At the r²SCAN level, diffusion of the interstitial C along the Σ3 (111)[1-10] symmetric tilt grain boundary in fluorite NiSi2 (remark: not checked against measurements; some host atoms leave their sites in the lowest form) shows a defect segregation energy with respect to bulk NiSi2 (negative = bound) of -1.34 eV.